DFT results

compound  symmetry  functional  result
KPF6  R-3  r2SCAN meta-GGA  average self-force constant of K 30 N/m; average self-force constant of P 880 N/m; average self-force constant of F 230 N/m
rock salt KCl  -  r²SCAN+rVV10  average self-force constant of K 37 N/m; average self-force constant of Cl 36 N/m
W2CuYO8  P2/c, monoclinic  r2SCAN meta-GGA  average self-force constant of Y 195 N/m; average self-force constant of Cu 60 N/m; average self-force constant of W 748 N/m; average self-force constant of O 246 N/m
W4VSe10  R3m, rhombohedral  r²SCAN+rVV10  average self-force constant of V 222 N/m; average self-force constant of W 367 N/m; average self-force constant of Se 193 N/m
CaB2O4(I)  -  r2SCAN meta-GGA  average self-force constant of Ca 119 N/m; average self-force constant of B 659 N/m; average self-force constant of O 404 N/m
VRhO4  Cmcm, orthorhombic  r2SCAN meta-GGA  average self-force constant of Rh 475 N/m; average self-force constant of V 717 N/m; average self-force constant of O 265 N/m
Ba(PF6)F  P-1  r2SCAN meta-GGA  average self-force constant of Ba 97 N/m; average self-force constant of P 870 N/m; average self-force constant of F 206 N/m
PtGeSe  Pca21, orthorhombic  r2SCAN meta-GGA  average self-force constant of Pt 246 N/m; average self-force constant of Ge 197 N/m; average self-force constant of Se 176 N/m
Al3Co3Si4  Im-3m, cubic  r2SCAN meta-GGA  average self-force constant of Co 253 N/m; average self-force constant of Al 122 N/m; average self-force constant of Si 153 N/m
Pd4S  P-421c, tetragonal  r2SCAN meta-GGA  average self-force constant of Pd 109 N/m; average self-force constant of S 128 N/m
Ni2W(CN)8  I4/mcm  r2SCAN meta-GGA  average self-force constant of Ni 401 N/m; average self-force constant of W 718 N/m; average self-force constant of C 728 N/m; average self-force constant of N 735 N/m
LT-NiMg2H4  -  r2SCAN meta-GGA  average self-force constant of Mg 86 N/m; average self-force constant of Ni 264 N/m; average self-force constant of H 80 N/m
LiO2  Pbca, orthorhombic  r2SCAN meta-GGA  average self-force constant of Li 48 N/m; average self-force constant of O 265 N/m
PbTi2C  P63/mmc, hexagonal  r2SCAN meta-GGA  average self-force constant of Ti 199 N/m; average self-force constant of Pb 118 N/m; average self-force constant of C 219 N/m
MgCaSrAs2  Cmc21, orthorhombic  r²SCAN+rVV10  average self-force constant of Sr 63 N/m; average self-force constant of Ca 84 N/m; average self-force constant of Mg 94 N/m; average self-force constant of As 97 N/m
AlSr3HO4  I4/mcm, tetragonal  r2SCAN meta-GGA  average self-force constant of Sr 122 N/m; average self-force constant of Al 454 N/m; average self-force constant of O 177 N/m; average self-force constant of H 49 N/m
Zn2PtO4  P4322  r2SCAN meta-GGA  average self-force constant of Zn 153 N/m; average self-force constant of Pt 709 N/m; average self-force constant of O 232 N/m
Sr2CaB2O6  C2/m, monoclinic  r2SCAN meta-GGA  average self-force constant of Sr 104 N/m; average self-force constant of Ca 180 N/m; average self-force constant of B 610 N/m; average self-force constant of O 292 N/m
GaGeSb  P-3m1  r²SCAN+rVV10  average self-force constant of Ga 141 N/m; average self-force constant of Ge 146 N/m; average self-force constant of Sb 163 N/m
ScIn3S6  R3  r2SCAN meta-GGA  average self-force constant of Sc 122 N/m; average self-force constant of In 113 N/m; average self-force constant of S 114 N/m
Au4Cr  I4/m, tetragonal  r2SCAN meta-GGA  average self-force constant of Cr 87 N/m; average self-force constant of Au 104 N/m
GaGeAsS  P3m1  r²SCAN+rVV10  average self-force constant of Ga 156 N/m; average self-force constant of Ge 211 N/m; average self-force constant of As 170 N/m; average self-force constant of S 129 N/m
Cs2Ni3S4  Fmmm  r2SCAN meta-GGA  average self-force constant of Cs 32 N/m; average self-force constant of Ni 183 N/m; average self-force constant of S 146 N/m
NiSrSi3  I4mm, tetragonal  r2SCAN meta-GGA  average self-force constant of Sr 116 N/m; average self-force constant of Ni 154 N/m; average self-force constant of Si 114 N/m